Relaxed structures from a DFT study of Fe on Ga's site next to Li on Ga's site in GaN (P63mc)

They can include metastable forms, forms that only their symmetry keeps from distorting, and reference structures, such as a clean host or a free molecule. Many lattices were held, and may come from another functional. Learned potentials proposed many of the starting structures, and made any amorphous part.

A supercell with the defect (1 Fe, 76 Ga, 1 Li and 78 N atoms, charge +1, net moment 6 μB), relaxed in HSE06:
156
Lattice="11.1438 -2.7574 5.1846 -1.592 -8.2721 10.3692 6.3679 -5.5148 -10.3692" pbc="T T T"
N 7.973 -6.467 -8.415
Ga 6.368 -7.366 -7.774
N 6.37 -7.355 -5.823
N 9.554 -7.355 -5.822
N 12.735 -7.355 -5.821
N 4.781 -4.594 -5.84
Ga 6.371 -9.192 -5.188
Ga 4.779 -6.432 -5.193
Ga 7.96 -6.433 -5.19
Ga 11.141 -6.436 -5.181
N 6.373 -9.188 -3.229
N 9.556 -9.191 -3.231
N 12.735 -9.197 -3.228
N 15.909 -9.224 -3.228
N 4.777 -6.428 -3.241
N 7.964 -6.43 -3.236
N 11.144 -6.435 -3.228
N 3.185 -3.676 -3.232
N 6.369 -3.679 -3.242
Ga 4.777 -10.104 -2.625
Ga 7.969 -10.111 -2.605
Ga 11.143 -10.114 -2.59
Ga 14.315 -10.129 -2.586
Ga 9.55 -7.353 -2.594
Ga 12.723 -7.365 -2.586
Ga 15.887 -7.397 -2.596
Ga 6.37 -7.341 -2.611
Ga 4.781 -4.59 -2.599
Ga 7.955 -4.592 -2.596
N 3.186 -7.343 -0.65
N 6.369 -7.342 -0.652
N 6.367 -12.857 -0.602
N 4.777 -10.109 -0.646
N 7.97 -10.113 -0.647
N 11.144 -10.111 -0.637
N 14.327 -10.111 -0.635
N 9.552 -7.352 -0.638
N 12.736 -7.353 -0.636
N 4.778 -4.595 -0.642
N 7.963 -4.593 -0.638
N 11.144 -4.593 -0.631
N 3.186 -1.838 -0.64
Ga 6.381 -9.184 -0.074
Fe 4.777 -11.949 0.008
Ga 7.983 -11.942 0.006
Ga 11.147 -11.95 -0.004
Ga 14.326 -11.949 -0.004
Ga 9.56 -9.187 -0.004
Ga 12.736 -9.191 -0.001
Ga 4.778 -6.428 -0.007
Ga 7.965 -6.428 -0.006
Ga 11.145 -6.433 0.002
Ga 14.331 -6.437 0.002
Ga 3.187 -3.678 -0.003
Ga 6.37 -3.674 -0.004
Ga 1.596 -0.938 0.009
N 4.776 -12.105 1.841
N 3.004 -9.087 1.882
N 6.55 -9.086 1.88
N 9.557 -14.712 1.953
N 7.966 -11.958 1.956
N 11.143 -11.949 1.953
N 14.325 -11.946 1.957
N 9.559 -9.19 1.953
N 12.734 -9.188 1.953
N 1.588 -6.433 1.953
N 4.779 -6.43 1.951
N 7.969 -6.427 1.952
N 11.144 -6.431 1.957
N 3.188 -3.686 1.953
N 6.372 -3.677 1.953
N 9.556 -3.668 1.966
Ga 6.401 -12.913 2.588
Ga 9.564 -12.882 2.595
Ga 12.73 -12.87 2.578
Li 4.777 -10.193 2.554
Ga 8.01 -10.146 2.626
Ga 11.155 -10.114 2.595
Ga 14.33 -10.099 2.575
Ga 9.557 -7.351 2.597
Ga 3.19 -7.295 2.627
Ga 6.368 -7.294 2.626
Ga 12.738 -7.35 2.591
Ga 1.592 -4.589 2.597
Ga 4.781 -4.586 2.594
Ga 7.963 -4.584 2.597
Ga 11.145 -4.596 2.598
Ga 3.198 -1.855 2.596
Ga 6.371 -1.841 2.593
N 6.364 -12.868 4.528
N 9.551 -12.871 4.547
N 12.727 -12.87 4.536
N 4.777 -10.106 4.523
N 11.145 -10.11 4.549
N 9.552 -7.354 4.549
N 12.738 -7.352 4.546
N 4.779 -4.596 4.547
N 7.962 -4.596 4.549
N 14.329 -15.614 4.581
N 1.588 -10.112 4.558
N 7.964 -10.113 4.554
N 3.185 -7.346 4.557
N 6.368 -7.346 4.554
N 1.594 -4.598 4.55
N 11.145 -4.594 4.552
Ga 14.317 -11.942 5.112
Ga 12.716 -14.698 5.192
Ga 7.957 -11.953 5.185
Ga 4.777 -11.913 5.157
Ga 11.136 -11.946 5.183
Ga 3.215 -9.206 5.164
Ga 6.339 -9.206 5.163
Ga 9.552 -9.189 5.193
Ga 12.734 -9.187 5.181
Ga 1.59 -6.436 5.192
Ga 4.778 -6.431 5.199
Ga 7.963 -6.437 5.194
Ga 11.145 -6.438 5.186
Ga 3.187 -3.677 5.185
Ga 6.368 -3.678 5.188
Ga 9.553 -3.693 5.197
N 12.73 -14.715 7.142
N 7.958 -11.951 7.137
N 11.136 -11.95 7.139
N 3.182 -9.191 7.133
N 6.37 -9.193 7.133
N 9.554 -9.196 7.144
N 1.589 -6.436 7.148
N 4.775 -6.436 7.146
N 7.958 -6.445 7.143
N 11.143 -6.443 7.14
Ga 9.539 -12.872 7.784
Ga 12.687 -12.903 7.813
Ga 1.599 -10.109 7.773
Ga 4.777 -10.112 7.762
Ga 7.955 -10.111 7.773
Ga 11.141 -10.112 7.783
Ga 3.186 -7.362 7.775
Ga 6.366 -7.364 7.776
Ga 9.55 -7.359 7.781
Ga -0.002 -7.348 7.777
N 4.778 -10.111 9.725
N 7.961 -10.112 9.732
N 11.145 -10.112 9.736
N 3.186 -7.356 9.731
N 6.368 -7.356 9.734
N 9.553 -7.354 9.737
Ga 7.96 -11.945 10.372
Ga 11.143 -11.946 10.381
Ga 3.189 -9.195 10.366
Ga 6.368 -9.195 10.364
Ga 9.551 -9.194 10.364
N 11.143 -11.942 12.339
N 6.373 -9.195 12.328
N 9.554 -9.189 12.328
Ga 7.964 -10.103 12.96

A supercell with the defect (1 Fe, 76 Ga, 1 Li and 78 N atoms, charge +1, net moment 4 μB), relaxed in HSE06:
156
Lattice="11.1438 -2.7574 5.1846 -1.592 -8.2721 10.3692 6.3679 -5.5148 -10.3692" pbc="T T T"
N 7.968 -6.436 -8.416
Ga 6.393 -7.376 -7.771
N 4.774 -4.598 -5.853
N 6.375 -7.356 -5.82
N 9.56 -7.349 -5.826
N 12.767 -7.297 -5.817
Ga 6.372 -9.195 -5.182
Ga 9.553 -9.185 -5.184
Ga 4.783 -6.445 -5.189
Ga 7.962 -6.431 -5.181
Ga 11.119 -6.4 -5.183
N 14.375 -6.595 -3.432
N 6.363 -9.195 -3.229
N 9.55 -9.19 -3.232
N 12.737 -9.203 -3.239
N 15.94 -9.224 -3.227
N 4.772 -6.439 -3.237
N 7.956 -6.436 -3.229
N 11.138 -6.429 -3.238
N 3.181 -3.685 -3.234
N 6.354 -3.682 -3.234
Ga 4.775 -10.109 -2.586
Ga 7.957 -10.11 -2.592
Ga 11.132 -10.117 -2.596
Ga 14.333 -10.12 -2.588
Ga 6.365 -7.357 -2.591
Ga 9.543 -7.353 -2.592
Ga 12.694 -7.373 -2.628
Ga 15.988 -7.392 -2.612
Ga 4.776 -4.605 -2.588
Ga 7.949 -4.597 -2.591
N 12.746 -7.346 -0.684
N 6.363 -12.872 -0.638
N 4.776 -10.119 -0.64
N 7.96 -10.111 -0.64
N 11.144 -10.109 -0.644
N 14.329 -10.112 -0.638
N 3.169 -7.377 -0.644
N 6.363 -7.358 -0.638
N 9.554 -7.353 -0.641
N 4.769 -4.606 -0.637
N 7.95 -4.597 -0.632
N 11.127 -4.593 -0.634
N 3.183 -1.842 -0.646
Ga 14.325 -11.952 0.001
Ga 4.804 -11.933 0.022
Ga 7.961 -11.945 -0.002
Ga 11.141 -11.948 -0.007
Ga 6.373 -9.191 0.009
Ga 9.551 -9.19 -0.001
Ga 12.736 -9.196 -0.012
Ga 14.333 -6.485 0.005
Ga 4.771 -6.446 0.009
Ga 7.956 -6.437 0
Ga 11.142 -6.427 -0.01
Ga 3.182 -3.681 0
Ga 6.36 -3.682 -0.002
Ga 9.537 -3.674 -0.002
Ga 1.597 -0.923 0.001
Ga 3.22 -9.196 0.067
N 7.966 -11.947 1.949
N 12.738 -9.189 1.94
N 11.149 -6.435 1.944
N 9.554 -14.702 1.951
N 4.8 -11.951 1.959
N 14.316 -11.956 1.968
N 11.146 -11.95 1.955
N 3.253 -9.168 1.955
N 6.393 -9.195 1.957
N 9.563 -9.193 1.951
N 1.594 -6.437 1.957
N 4.783 -6.42 1.957
N 7.964 -6.434 1.954
N 3.185 -3.675 1.953
N 6.371 -3.667 1.962
N 9.549 -3.671 1.969
Ga 6.388 -12.871 2.597
Ga 9.548 -12.862 2.588
Ga 12.723 -12.877 2.563
Ga 4.772 -10.093 2.592
Ga 7.97 -10.109 2.594
Ga 11.148 -10.108 2.589
Ga 14.322 -10.112 2.591
Ga 3.184 -7.379 2.582
Ga 6.366 -7.357 2.587
Ga 9.554 -7.357 2.587
Ga 12.729 -7.359 2.595
Ga 1.598 -4.61 2.592
Ga 4.774 -4.593 2.587
Ga 7.958 -4.603 2.589
Ga 11.143 -4.602 2.59
Ga 3.187 -1.842 2.588
Ga 6.366 -1.828 2.552
N 6.365 -12.869 4.547
N 9.537 -12.86 4.535
N 7.968 -10.108 4.548
N 11.154 -10.12 4.538
N 9.558 -7.354 4.542
N 12.737 -7.361 4.543
N 3.193 -7.332 4.546
N 6.371 -7.348 4.545
N 1.598 -4.592 4.548
N 4.79 -4.569 4.544
N 7.966 -4.594 4.546
N 11.146 -4.597 4.544
N 14.298 -15.608 4.602
N 12.707 -12.945 4.58
N 4.791 -10.11 4.551
N 1.594 -10.102 4.775
Fe 12.74 -14.713 5.183
Ga 4.779 -11.943 5.182
Ga 7.948 -11.94 5.194
Ga 11.09 -11.933 5.245
Ga 3.243 -9.152 5.183
Ga 6.382 -9.188 5.185
Ga 9.558 -9.193 5.192
Ga 12.736 -9.2 5.195
Ga 1.594 -6.43 5.183
Ga 4.786 -6.42 5.179
Ga 7.964 -6.446 5.184
Ga 11.148 -6.444 5.188
Ga 6.387 -3.687 5.188
Ga 9.558 -3.716 5.204
N 7.933 -11.952 7.144
N 11.076 -11.92 7.139
N 3.188 -9.188 7.141
N 6.367 -9.19 7.141
N 9.547 -9.177 7.141
N 1.588 -6.433 7.14
N 4.776 -6.432 7.134
N 7.96 -6.432 7.137
N 11.151 -6.444 7.14
Li 12.734 -12.817 7.548
Ga 9.557 -12.843 7.772
Ga 1.592 -10.11 7.769
Ga 4.779 -10.116 7.772
Ga 7.965 -10.112 7.77
Ga 11.144 -10.133 7.768
Ga 6.368 -7.353 7.771
Ga 9.553 -7.354 7.779
Ga 0 -7.35 7.778
Ga 3.182 -7.347 7.773
N 4.772 -10.115 9.73
N 7.96 -10.11 9.732
N 11.139 -10.094 9.736
N 3.182 -7.352 9.728
N 6.365 -7.351 9.73
N 9.549 -7.347 9.739
Ga 6.367 -9.192 10.345
Ga 11.09 -11.912 10.369
Ga 3.181 -9.191 10.359
Ga 9.546 -9.184 10.368
N 11.138 -11.946 12.327
N 6.368 -9.191 12.312
N 9.54 -9.194 12.339
Ga 7.948 -10.108 12.944
